Calculated properties

SnNi8 [I4/mmm]
functional: DFT (PBEsol)
magnetic moment: 0.26 μB per atom

GaIn2Ni3Co3Hf3 [Imm2]
functional: HSE06 hybrid DFT
magnetic moment: 0.50 μB per atom

Co2LiSi [Fm-3m], on the lattice of MnCo2Si
functional: DFT (PBEsol)
magnetic moment: 0.00 μB per atom

ZnIrBa2O6 [Fm-3m], at 12 GPa
functional: LDA (VWN)
remark: not the ground state
magnetic moment: 0.16 μB per atom